Computed values

Compound	Symmetry	System	Theory	Remark	Result
hexagonal WPt5 intermetallic	No. 189	uniaxially strained by +3% along [1-100]	SevenNet-0 (machine-learned potential)	-	atomic volume 15.8 A^3/atom
tetragonal Cs2Li4Br5Cl	No. 121	-	HSE06	-	formation energy from the elements -1.83 eV/atom
orthorhombic F (elemental fluorine)	No. 64	at a pressure of 3 GPa	r²SCAN+D3(BJ)	-	atomic volume 11.4 A^3/atom
triclinic BaAlGaSiSe6	No. 1	-	r2SCAN	doubtful	harmonic mean of the directional hole effective masses 1.028 m_e
orthorhombic Li4CuNBrCl	No. 44	+1% biaxial (010) strain at constant perpendicular cell length	r2SCAN	-	minimum optical phonon frequency ω_min at the Γ point (imaginary modes negative) 85.61 1/cm; one-third of the trace of the high-frequency dielectric tensor 3.989; orientationally averaged refractive index in the long-wavelength limit 1.997
trigonal tungsten molybdenum nitride WMoN2	No. 156	-	HSE06	-	minimum optical phonon frequency ω_min at the Γ point (imaginary modes negative) 103.3 1/cm
orthorhombic potassium sodium gold telluride KNaAu2Te2	No. 38	-	PBEsol	doubtful: it relaxed to a cell whose proportions differ from the given one's by over 8%; without LO-TO splitting	highest optical phonon frequency at Γ 197 1/cm
SrBiAsO6	P312	-	HSE06	-	calculated direct gap Eg,dir 3.497 eV
orthorhombic HfZrCN	No. 25	-	r2SCAN	-	electron-phonon resistivity at 300 K 41.2 micro-ohm cm
tetragonal Sc3Ru2Tl intermetallic	No. 123	-	HISS	-	atomic volume 18.3 A^3/atom
tetragonal RhNiZn2 intermetallic	No. 123	-	HSE06	-	minimum optical phonon frequency ω_min at the Γ point (imaginary modes negative) 94.71 1/cm
tetragonal TiWCu intermetallic	No. 129	biaxially strained by +3.6% in the (110) plane	AM05	-	atomic volume 14.9 A^3/atom